Computed values

monoclinic LiPb2BiSe4 in P2/m, No. 10 by r2SCAN+rVV10 => mean Bader charge (Li) 0.91 e, mean Bader charge (Pb) 0.94 e, mean Bader charge (Bi) 1.14 e, mean Bader charge (Se) -0.98 e
tetragonal K3Hg2Cl2F5 in I4/mmm, No. 139 by DFT (r2SCAN) => mean Bader charge (K) 0.90 e, mean Bader charge (Hg) 1.21 e, mean Bader charge (Cl) -0.66 e, mean Bader charge (F) -0.76 e
defect stannite ZnGa2S4 by DFT (r2SCAN) => mean Bader charge (Zn) 0.95 e, mean Bader charge (Ga) 1.32 e, mean Bader charge (S) -0.90 e
cubic ScHfZn4 in F-43m, No. 216 by DFT (r2SCAN) => mean Bader charge (Sc) 1.40 e, mean Bader charge (Hf) 1.03 e, mean Bader charge (Zn) -0.61 e